Calculated properties

CaCu5Sb (P2_1/m)
functional: r²SCAN
density: 6.99 g/cm³
formation energy with respect to competing phases: 95 meV/atom
E_coh: 3.69 eV per atom
density of states at the Fermi energy: 0.22 per eV per atom

iron mononitride (P6_3mc)
functional: r²SCAN
density: 5.24 g/cm³
E_coh: 4.85 eV per atom